Simulation summary

With PET-OMat-S (machine-learned potential), we obtain for a neutral vacant Te site (site 5 of 5) in MgZn<sub>5</sub>SeTe<sub>5</sub> (space group P3m1, no. 156) (36-atom supercell, referenced to the pure elements) a defect formation enthalpy ΔH<sub>f</sub> of 3.11 eV.
Calculations on a neutral Ti-on-Nb antisite defect in TiNbMo<sub>6</sub> (space group Amm2, no. 38) (32-atom supercell, referenced to the pure elements) with PET-OMat-S (machine-learned potential) yield a defect formation enthalpy ΔH<sub>f</sub> of -0.10 eV.